DFT results

[DFT-r2SCAN] CuSbF6 (Fm-3m, No. 225): maximum atom-resolved spin moment = 0.122 Bohr magnetons
[DFT-PBEsol] langasite Ba3Fe3Si2TaO14, UUD spin structure: maximum atom-resolved spin moment = 3.874 Bohr magnetons, total energy with respect to the ferromagnetically initialised state = -56.66 meV per Fe atom
[r2SCAN+D3(BJ)] HfZrMoTiO8 (P222), -0.8% uniaxial strain along [010]: maximum atom-resolved spin moment = 1.195 Bohr magnetons, strain-induced change in total energy = 0.667 meV per atom, uniaxial stress (tension positive) = -2.567 GPa
[DFT-r2SCAN] IrF4 (Fdd2, No. 43), pressurized to 5 GPa: maximum atom-resolved spin moment = 0.694 Bohr magnetons